First-principles data

At the GGA-PBE level, Ti2N2O in No. 36 shows a ΔEf of -1.8 eV/atom.
At the GGA-PBEsol level, a freestanding sheet of indium monoselenide shows a ΔEf of -0.5 eV/atom.